Al₆AsN₅ in #157
functional: GGA-PBEsol
volume: 12 Å³/atom

Ga₂B₄AsSb₅ in #25
functional: MACE-MPA-0 (machine-learned potential)
volume: 21 Å³/atom

FeNi9Pd2 in P4/mmm
functional: GGA-PBEsol
net magnetic moment: 0.8 μB/atom

CoRuBa₂O₆ in #225
functional: GGA-PBEsol
elastic constant C44: 94.61 GPa
largest spin moment on one atom: 2.708 μB
Poisson's ratio (Hill average): 0.302
longitudinal speed of sound in a polycrystal: 5.980 km/s
transverse speed of sound in a polycrystal: 3.183 km/s
elastic Debye temperature: 456.9 K

CdCu₂GeSe₄ in #39
functional: HSE06 hybrid DFT
calculated band gap: 0.7 eV
measured: CdCu2GeSe4 (α, stannite type, I-42m): band gap 1.2 eV

ordered Cd₀.₈Zn₀.₂S in #119, -2.4% biaxial strain in (001), no Poisson relaxation
functional: PET-MAD-S 1.6 (machine-learned potential)
energy relative to the unstrained cell: 11.74 meV/atom
mean in-plane stress, positive in tension: -3.414 GPa

Zn₄CuCaBaGe₃ in #115, -3% (001) biaxial strain
functional: r2SCAN meta-GGA
density of states within about 0.4 eV of the Fermi level: 0.274 states/eV per atom
energy relative to the unstrained cell: 11.72 meV/atom
mean in-plane stress, positive in tension: -3.563 GPa

SnGe₂STe₂ in #164, at 1 gigapascals
functional: r2SCAN-L
remark: doubtful
density of states within about 0.2 eV of the Fermi level: 0.035 states/eV per atom